DFT results

Q: What does PBEsol on HSE06 geometries give for Ru on Ti's site in rutile TiO2 (P42/mnm) (charge 0, spin 1, about D2h symmetry, nucleus: Ru with 6 O at 1.94 to 2.00 Å, part of the defect and with the most spin) (remark: not checked against measurements)?
A: The quadrupolar coupling constant of ruthenium-101 is 115 MHz.